Computed values

[TM] ZrS₃ in P2₁/m, No. 11, uniaxial strain ε = +1.5% along [100]: computed direct band gap = 1.265 eV; vs experiment: unstrained ZrS3 (ZrSe3 type, P21/m): smallest direct gap 2.57 eV (single crystal, E perpendicular to b, optical absorption)